Calculated properties

| crystal | symmetry | case | functional | net magnetic moment μ [μB/atom] |
|---|---|---|---|---|
| Fe13Co3 | P4/mmm, #123 | (001) in-plane biaxial strain of +3% | GGA-PBE | 2.40 |
| CdCuO2 | R3m, #160 | uniaxial strain ∥ [0001]: -0.5% | LDA | 0.00 |
| Fe2Pt3PdNi2 | Pmm2, #25 | - | GGA-PBE | 1.16 |
| Ti2CrCN2 | P3m1, #156 | at the lattice parameters of Ti2HfCN2 | GGA-PBE | 0.34 |
| VMoSSe3 | P3m1, #156 | - | PBE+D3(BJ) | 0.15 |
| SrCaRu2O6 | I-42m, #121 | at a pressure of 8 GPa | GGA-PBEsol | 0.28 |
| CrNbC2 | P4/mmm, #123 | - | revPBE | 0.55 |
| CoCd | P-6m2, #187 | - | GGA-PBE | 0.73 |
| Mg2Ta2VO8 | C2/c, #15 | - | PBE+U | 0.00 |
| rutile vanadium dioxide | P4_2/mnm, #136 | uniaxial strain ∥ [100]: +1% | LDA | 0.28 |
| FeSbS2Te2 | P-6m2, #187 | - | GGA-PBE | 0.27 |
| BaNbMn4O8 | P4/m, #83 | - | PBE+U | 0.00 |
| MnCoSb4 | P2/m | -2% uniaxial strain along [100] | GGA-PBEsol | 0.32 |
| CrN | I4/mmm | -3% biaxial strain in the (001) plane | GGA-PBEsol | 0.00 |
| CoNiO3 | R-3, #148 | (0001) in-plane biaxial strain of -3% | LDA | 0.20 |
| Co2NiIn | I4/mmm, #139 | - | GGA-PBEsol | 0.76 |